At the r2SCAN level, BaAl$_2$Ti$_2$O$_8$ (barium aluminum titanium oxide) (space group P$\bar{3}$, no. 147) shows a κ$_{lat}$ along the a axis at 300 K from the phonon Boltzmann equation in r2SCAN of 4.36 W/mK, a lattice thermal cond. κ$_{latt}$ ∥ b (T = 300 K, r2SCAN, Boltzmann eq.) of 4.36 W/mK, a κ$_L$,c(300 K) from DFT (r2SCAN) + phonon BTE of 2.41 W/mK, a mean free path above which phonons carry half of the heat at 300 K (Boltzmann transport, r²SCAN) of 8.5 nm, an isotope-pure κ$_{ph}$ at T = 300 K, averaged over directions (BTE, r2SCAN) of 3.72 W/mK and a four-phonon scattering rate of heat-carrying phonons normalized to their total rate at 300 K (Boltzmann equation, r2SCAN functional) of 10.1 %.
According to r2SCAN+rVV10, GaAlO$_3$ (gallium aluminum oxide) (space group Pna2$_1$, no. 33) has a compression modulus of 214 GPa.
At the Boltzmann equation in r2SCAN+rVV10, with In's mass set to 204.4 level, In$_3$AsSe$_3$ (space group Cm, no. 8) (temperature: 300, mass of: In, mass: 204.4) shows a wave-like tunneling fraction of the lattice thermal conductivity at 300 K from the Boltzmann transport equation in r2SCAN with the mass of one element altered of 2.36 %, a four-phonon scattering fraction for heat-carrying modes at 300 K from the Boltzmann transport equation with r2SCAN and an altered atomic mass for one element of 31.0 %, a phonon MFP at 50% κ$_L$ accumulation at 300 K from the r2SCAN BTE with the atomic mass of one element modified of 29.2 nm, a κ$_{ph}$,a (300 K, r2SCAN BTE, modified mass for one atomic species) of 1.87 W/mK, a b-direction κ$_{ph}$ at 300 K from the Peierls–Boltzmann equation at the r²SCAN level, with one element assigned a different atomic mass of 3.14 W/mK and a phonon thermal conductivity in the c direction at 300 K from the BTE with r2SCAN force constants and one element assigned a different mass of 1.71 W/mK.
According to r2SCAN, the (101) surface of SrSi6N8 (space group Imm2) has a surface energy of 2.26 J/m^2.
According to Boltzmann equation in PET-OMat, on a structure that the potential relaxed and DFT didn't, Li$_4$Co$_3$Fe(PO$_4$)$_4$ (space group Pm, no. 6) (temperature: 300) (remark: without scattering by spins) has an orientationally averaged κ$_{ph}$ at T = 300 K from the BTE with MLIP force constants of 2.28 W/mK, a lattice thermal conductivity (LTC) along the highest-LTC direction, MLFF-based BTE, 300 K of 2.63 W/mK, a lattice thermal conductivity along the least conductive direction at 300 K (BTE, machine-learned potential) of 1.91 W/mK, a max-to-min anisotropy ratio of the phonon thermal conductivity at 300 K from BTE calculations with a machine-learned force field of 1.37, a Tr(κ$_L$)/3 of the isotope-pure crystal at 300 K from the phonon Boltzmann equation with an ML interatomic potential of 2.29 W/mK and a κ$_{lat}$ (a axis, 300 K, MLIP-BTE) of 2.31 W/mK.
At the HSE06 with spin-orbit coupling where it matters, at 300 K level, KPd$_2$O$_3$ (potassium palladium oxide) (space group R$\bar{3}$m, no. 166) shows a hole density-of-states effective mass (HSE06) of 2.88 m_e.
According to r2SCAN, the (11$\bar{2}$0) facet of AuPb intermetallic (space group P6$_3$/mmc, no. 194) has a surface energy of 0.59 J/m^2.
According to r2SCAN+U, Sr$_2$Cu$_3$O$_5$ (strontium copper oxide) (space group Cmmm, no. 65) has a ρ$_{calc}$ of 5.61 g/cm^3 and a decomposition energy ΔE$_d$ (compound minus competing phases) of 10 meV per atom.